Calculated properties

According to r2SCAN+rVV10, Cd₂SnSiAs₄ [I4̄] has a hydrostatic pressure coefficient of the energy gap of 90.3 meV/GPa, a calculated slope of Eg versus the natural logarithm of volume of -5.75 eV, a calculated direct-gap volume deformation potential aV of -5.75 eV and a B of 63.7 GPa. According to r2SCAN, palladium gold antimonide (Pd₆Au₅Sb) [Immm] has a Re(ε) at 633 nm of -8.5 and an imaginary part of the dielectric function at 633 nm of 17.